DFT results

When interstitial F in amorphous In-Ga-Zn-O with an In:Ga:Zn atomic ratio of 1:1:2 (averaged over sites) is calculated with HSE06 (relaxed in HSE06) + transition-state theory with r²SCAN prefactors (remark: a learned potential made the glass; not checked against measurements; a lower hop is often missed; one hop doesn't show how mobile it is), the log10 of the lowest-barrier hop rate per second, charge -1, F moving to another site, at 100 °C is -2.1, the log10 of the lowest-barrier hop rate per second, charge -1, F moving to another site, at 250 °C is 2.2 and the log10 of the lowest-barrier hop rate per second, charge -1, F moving to another site, at 400 °C is 4.5.